Within r2SCAN, LaAgOSe in #129 is found to have an electrons per atom (filled shells, Ag 4d) of 9.8, a band centre from the valence band top (filled shells, Ag 4d) of -3.75 eV, an electrons per atom (filled shells, La 5d) of 1.2, a band centre from the valence band top (filled shells, La 5d) of -3.31 eV, an electrons per atom (filled shells, La 4f) of 0.2 and a band centre from the valence band top (filled shells, La 4f) of -2.44 eV.